When hexagonal BeO(101̄0) grown on spinel ZnCr₂O₄(100) is calculated with r²SCAN+rVV10, the W_sep is 1.57 J/m², the minimum interfacial distance is 1.60 Å and the interfacial dipole energy is 0.407 eV.